| Formula | Space group | Theory | Calculated E<sub>g</sub>^dir [eV] |
|---|---|---|---|
| ZnScGaO4 | R3m | HSE06 | 4.25 |